Computed values

* OH-terminated α-quartz SiO₂(0001) with 9.7 geminal OH groups per nm², ordered monolayer of the aminosilane C15H36N2Si (O-H* + R-SiMe2(NMe2) → O-SiMe2R* + HNMe2, R = 11-aminoundecyl): r2SCAN+rVV10 on rev-vdW-DF2 geometries (remark: this kind of calculation missed its lab check) packing density with the lowest energy per molecule (out of 1.95, 2.44 and 3.25) 1.95 molecules/nm²
* pristine (0001) surface of hexagonal La₂O₃, ordered monolayer of the phosphonic acid C6H7O3P (R-PO(OH)2 → RPO3H* + H*, R = phenyl, H* on a surface anion): r2SCAN+rVV10 on rev-vdW-DF2 geometries (remark: this kind of calculation missed its lab check; at one density or more, protons moved, so the layer isn't quite the equation's product; at one density or more, includes a rearrangement of the surface) packing density with the lowest energy per molecule (out of 2.99, 3.74 and 4.99) 2.99 molecules/nm²
* uncovered (110) surface of SnO₂ with the rutile structure, ordered monolayer of the amine C10H6F17N (R-NH2 → RNH2*, R = 1H,1H,2H,2H-perfluorodecyl): rev-vdW-DF2 (remark: this kind of calculation missed its lab check; sensitive to the slab's thickness) packing density with the lowest energy per molecule (out of 1.86, 2.33 and 3.11) 2.33 molecules/nm²
* bare Rh(111), ordered monolayer of the alcohol C12H26O (R-OH → RO* + ½ H2, R = dodecyl): r2SCAN+rVV10 on rev-vdW-DF2 geometries (remark: this kind of calculation missed its lab check) packing density with the lowest energy per molecule (out of 4.02, 4.6 and 5.36) 4.02 molecules/nm²
* bare Ni(111) substrate, ordered monolayer of the thiol C11H24S (R-SH → RS* + ½ H2, R = undecyl): BEEF-vdW on rev-vdW-DF2 geometries (remark: this kind of calculation missed its lab check) packing density with the lowest energy per molecule (out of 3.85, 4.81 and 5.5) 3.85 molecules/nm²
* clean α-Al₂O₃(11̄02) surface, ordered monolayer of the amine C8H19N (R-NH2 → RNH2*, R = octyl): BEEF-vdW on rev-vdW-DF2 geometries (remark: this kind of calculation missed its lab check) packing density with the lowest energy per molecule (out of 2.74 and 4.11) 2.74 molecules/nm²
* bare Pd(111) substrate, ordered monolayer of the amine C18H39N (R-NH2 → RNH2*, R = octadecyl): optB88-vdW on rev-vdW-DF2 geometries (remark: this kind of calculation missed its lab check; r2SCAN+rVV10's magnetism here may be an artefact) packing density with the lowest energy per molecule (out of 3.81, 4.36 and 5.09) 3.81 molecules/nm²
* Si(111), with one OH on each top Si atom, ordered monolayer of the silanetriol C12H28O3Si (O-H* + R-Si(OH)3 → O-Si(OH)2R* + H2O, R = dodecyl): rev-vdW-DF2 (remark: this kind of calculation missed its lab check; the silanes aren't cross-linked) packing density with the lowest energy per molecule (out of 3.13 and 3.91) 3.13 molecules/nm²
* bare Au(111), ordered monolayer of the carboxylic acid C13H10O2 (R-COOH → RCOO* + ½ H2, R = biphenyl-4-yl): BEEF-vdW on rev-vdW-DF2 geometries (remark: this kind of calculation missed its lab check; without the herringbone reconstruction) packing density with the lowest energy per molecule (out of 3.43, 3.92 and 4.58) 4.58 molecules/nm²
* bare NiAl(110), ordered monolayer of the phosphonic acid C2H7O3P (R-PO(OH)2 → RPO3H* + ½ H2, R = ethyl): rev-vdW-DF2 (remark: this kind of calculation missed its lab check) packing density with the lowest energy per molecule (out of 3.46 and 4.33) 4.33 molecules/nm²
* bare Ta(110) substrate, ordered monolayer of the amine C4H11N (R-NH2 → RNH2*, R = butyl): r2SCAN+rVV10 on rev-vdW-DF2 geometries (remark: this kind of calculation missed its lab check) packing density with the lowest energy per molecule (out of 3.72, 4.35 and 5.21) 3.72 molecules/nm²
* bare θ-TaN(0001), ending in Ta, ordered monolayer of the amine C10H6F17N (R-NH2 → RNH2*, R = 1H,1H,2H,2H-perfluorodecyl): BEEF-vdW on rev-vdW-DF2 geometries (remark: this kind of calculation missed its lab check) packing density with the lowest energy per molecule (out of 2.69, 3.36 and 3.84) 3.36 molecules/nm²
* bare W(110) substrate, ordered monolayer of the carboxylic acid C7HF5O2 (R-COOH → RCOO* + ½ H2, R = pentafluorophenyl): rev-vdW-DF2 (remark: this kind of calculation missed its lab check; at one density or more, a carboxylate has bent over, and binds through its carbon too) packing density with the lowest energy per molecule (out of 2.83, 3.54 and 4.04) 4.04 molecules/nm²
* uncovered (110) surface of TiO₂ with the rutile structure, ordered monolayer of the alcohol C12H26O (R-OH → RO* + H*, R = dodecyl, H* on a surface anion): optB88-vdW on rev-vdW-DF2 geometries (remark: this kind of calculation missed its lab check; sensitive to the slab's thickness; at one density or more, not every molecule is bonded to the surface; at one density or more, protons moved, so the layer isn't quite the equation's product) packing density with the lowest energy per molecule (out of 2.61, 3.49 and 5.23) 3.49 molecules/nm²
* pristine m-ZrO₂(001), ordered monolayer of the phosphonic acid C8H19O3P (R-PO(OH)2 → RPO3H* + H*, R = octyl, H* on a surface anion): r2SCAN+rVV10 on rev-vdW-DF2 geometries (remark: this kind of calculation missed its lab check; at one density or more, protons moved, so the layer isn't quite the equation's product; at one density or more, includes a rearrangement of the surface) packing density with the lowest energy per molecule (out of 2.48 and 3.73) 2.48 molecules/nm²
* bare WC(0001), ending in W, ordered monolayer of the amine C12H27N (R-NH2 → RNH2*, R = dodecyl): optB88-vdW on rev-vdW-DF2 geometries (remark: this kind of calculation missed its lab check) packing density with the lowest energy per molecule (out of 3.9, 4.55 and 5.47) 3.90 molecules/nm²
* clean RuAl(110) surface, ordered monolayer of the carboxylic acid C12H24O3 (R-COOH → RCOO* + ½ H2, R = 11-hydroxyundecyl): BEEF-vdW on rev-vdW-DF2 geometries (remark: this kind of calculation missed its lab check; r2SCAN+rVV10's magnetism here may be an artefact) packing density with the lowest energy per molecule (out of 3.19, 3.99 and 5.32) 5.32 molecules/nm²
* clean TiN(100) surface, ordered monolayer of the sulfonic acid C4H10O3S (R-SO3H → RSO3* + ½ H2, R = butyl): r2SCAN+rVV10 on rev-vdW-DF2 geometries (remark: this kind of calculation missed its lab check) packing density with the lowest energy per molecule (out of 3.2, 3.74 and 4.48) 3.20 molecules/nm²
* bare Ir(111) substrate, ordered monolayer of the thiol C12H10S (R-SH → RS* + ½ H2, R = biphenyl-4-yl): r2SCAN+rVV10 on rev-vdW-DF2 geometries (remark: this kind of calculation missed its lab check) packing density with the lowest energy per molecule (out of 3.93, 4.49 and 5.24) 3.93 molecules/nm²
* bare tetragonal SrTiO3(001), SrO-ended, ordered monolayer of the carboxylic acid C19H38O2 (R-COOH → RCOO* + H*, R = octadecyl, H* on a surface anion): BEEF-vdW on rev-vdW-DF2 geometries (remark: this kind of calculation missed its lab check) packing density with the lowest energy per molecule (out of 3.3 and 4.95) 3.30 molecules/nm²
* bare Pt(111), ordered monolayer of the amine C8H19N (R-NH2 → RNH2*, R = octyl): BEEF-vdW on rev-vdW-DF2 geometries (remark: this kind of calculation missed its lab check) packing density with the lowest energy per molecule (out of 3.75, 4.28 and 5) 3.75 molecules/nm²
* bare Co(0001), ordered monolayer of the alkyne C12H5F17 (R-C≡CH → RCC* + ½ H2, R = 1H,1H,2H,2H-perfluorodecyl): r2SCAN+rVV10 on rev-vdW-DF2 geometries (remark: this kind of calculation missed its lab check) packing density with the lowest energy per molecule (out of 2.72, 3.17 and 3.81) 3.17 molecules/nm²
* bare Al(111) substrate, ordered monolayer of the phosphonic acid C10H6F17O3P (R-PO(OH)2 → RPO3H* + ½ H2, R = 1H,1H,2H,2H-perfluorodecyl): optB88-vdW on rev-vdW-DF2 geometries (remark: this kind of calculation missed its lab check) packing density with the lowest energy per molecule (out of 2.42, 2.9 and 3.63) 2.90 molecules/nm²
* clean β-Ga₂O₃(010) slab, ordered monolayer of the alcohol C4H10O (R-OH → RO* + H*, R = butyl, H* on a surface anion): BEEF-vdW on rev-vdW-DF2 geometries (remark: this kind of calculation missed its lab check; at one density or more, includes a rearrangement of the surface) packing density with the lowest energy per molecule (out of 1.46, 2.91 and 4.37) 1.46 molecules/nm²
* bare Ru(0001) substrate, ordered monolayer of the carboxylic acid C7HF5O2 (R-COOH → RCOO* + ½ H2, R = pentafluorophenyl): optB88-vdW on rev-vdW-DF2 geometries (remark: this kind of calculation missed its lab check) packing density with the lowest energy per molecule (out of 2.65, 3.17 and 3.97) 3.97 molecules/nm²
* bare Ti(0001) substrate, ordered monolayer of the thiol C6H6S (R-SH → RS* + ½ H2, R = phenyl): optB88-vdW on rev-vdW-DF2 geometries (remark: this kind of calculation missed its lab check; r2SCAN+rVV10's magnetism here may be an artefact; at one density or more, a ring has leant over, and binds through its carbons; at one density or more, without spin, though the layer may be magnetic; at one density or more, a packing with broken molecules is lower, so the layer may not last) packing density with the lowest energy per molecule (out of 3.37, 3.85 and 4.49) 3.85 molecules/nm²
* clean ZrN(100) surface, ordered monolayer of the thiol C12H26S (R-SH → RS* + ½ H2, R = dodecyl): BEEF-vdW on rev-vdW-DF2 geometries (remark: this kind of calculation missed its lab check) packing density with the lowest energy per molecule (out of 3.18, 3.82 and 4.77) 4.77 molecules/nm²
* bare Cu(110) substrate, ordered monolayer of the phosphonic acid C12H27O3P (R-PO(OH)2 → RPO3H* + ½ H2, R = dodecyl): BEEF-vdW on rev-vdW-DF2 geometries (remark: this kind of calculation missed its lab check) packing density with the lowest energy per molecule (out of 3.19, 3.72 and 4.46) 3.19 molecules/nm²
* bare Ag(111), ordered monolayer of the amine C8H19N (R-NH2 → RNH2*, R = octyl): rev-vdW-DF2 (remark: this kind of calculation missed its lab check; at one density or more, not every molecule is bonded to the surface) packing density with the lowest energy per molecule (out of 3.97, 4.63 and 5.56) 5.56 molecules/nm²
* bare monoclinic HfO2(001), ordered monolayer of the carboxylic acid C7H5F9O2 (R-COOH → RCOO* + H*, R = 1H,1H,2H,2H-perfluorohexyl, H* on a surface anion): r2SCAN+rVV10 on rev-vdW-DF2 geometries (remark: this kind of calculation missed its lab check; at one density or more, includes a rearrangement of the surface) packing density with the lowest energy per molecule (out of 1.9, 2.53 and 3.79) 1.90 molecules/nm²
* clean GaN(101̄0) surface, ordered monolayer of the carboxylic acid C3H6O2 (R-COOH → RCOO* + H*, R = ethyl, H* on a surface anion): rev-vdW-DF2 (remark: this kind of calculation missed its lab check) packing density with the lowest energy per molecule (out of 2.43, 3.04 and 4.06) 3.04 molecules/nm²
* bare wurtzite ZnO(101̄0), ordered monolayer of the alcohol C12H26O (R-OH → RO* + H*, R = dodecyl, H* on a surface anion): rev-vdW-DF2 (remark: this kind of calculation missed its lab check; at one density or more, protons moved, so the layer isn't quite the equation's product) packing density with the lowest energy per molecule (out of 2.98, 3.98 and 4.47) 3.98 molecules/nm²